Simulation summary

At the DD-PBE0 on HSE06 geometries level, the Sr–Si complex (Sr$_{\mathrm{Hf}}$–Si$_{\mathrm{Hf}}$) in HZO (#7) (polar orthorhombic phase, Hf and Zr in alternate (001) planes, charge -1, spin 1/2, about C1 symmetry, nucleus: Zr with 7 O at 2.05 to 2.27 Å, 2.27 Å from the atom with the most spin) (remark: this charge is never the stable one; the isotropic part lacks core polarization) shows an anisotropic component (A∥ − A$_{iso}$)/2 of the ⁹¹Zr hyperfine tensor of 0.40 MHz. According to HSE06, the Mg–F complex (Mg$_{\mathrm{Zr}}$–F$_{\mathrm{O}}$) in m-zirconia (charge 0, spin 1/2, on the O site with 3 Zr at a mean 2.09 Å, about C1 symmetry, nucleus: Zr with 7 O at 2.03 to 2.26 Å, 2.2 Å from the atom with the most spin) (remark: this charge is never the stable one; the isotropic part lacks core polarization) has an anisotropic component (A∥ − A$_{iso}$)/2 of the ⁹¹Zr hyperfine tensor of 0.63 MHz.